Compound  Space group  Case  Method  Result
MnIrO4  P2/m  -  r2SCAN+SOC  near-Fermi-level density of states (DOS, window half-width ≈ 0.2 eV) 0.332 states/eV per atom; largest on-site spin moment 3.014 Bohr magnetons; maximum absolute local orbital moment 0.272 Bohr magnetons
lead zirconium titanium oxide (Pb<sub>3</sub>ZrTi<sub>2</sub>O<sub>9</sub>)  Pm  under uniaxial strain of +2.4% in the [001] direction, other dimensions fixed  PET-MAD-S 1.6 (machine-learned potential)  elastic strain energy 3.948 meV atom⁻¹; longitudinal stress in uniaxial tension (+) or compression (−) 3.352 GPa
Ca2Ni2GaSn3  Cm  at 0.5 GPa  HSE06  volume 20.5 A^3/atom
Cr8Pt  I4/mmm  on the lattice of V8Pt  PBEsol  bulk modulus B 154 GPa